Calculated properties

hexagonal La2AgSi3 in P-6m2, No. 187
functional: DFT-PBEsol
electron-phonon resistivity at 300 K: 54 micro-ohm cm

L12 MnNi3 in Pm-3m, No. 221, +2% uniaxial deformation along [110], cell otherwise fixed
functional: DFT (LDA)
mean density of states in a window of roughly ±0.2 eV centred on EF: 1.046 states/eV per atom
average vF: 2.591 10⁵ m/s
spin polarisation near the Fermi level: -3.88 %
largest local spin magnetic moment μ_spin: 3.448 μB
experiment: unstrained MnNi3 (Pm-3m): ordered moment = 3.18 μB (for Mn, ordered alloy, average Mn moment)